Compound  Space group  Method  Atomisation energy per atom [eV per atom]
2H-Si₀.₅Ge₀.₅  -  AFQMC  4.382
rhombohedral RbBiSTe  R3m  AFQMC  2.999
tetragonal ordered Ba₀.₅Sr₀.₅O  P4/mmm  AFQMC  5.108
monoclinic AsSeCl  P2₁/m  AFQMC  2.679
triclinic BiSBr  P1̄  AFQMC  2.953
rhombohedral KInO₂  R3̄m  AFQMC  4.100
As2SeSCl2  Pm  AFQMC  2.770
CsLiSeO4  F-43m  AFQMC  3.900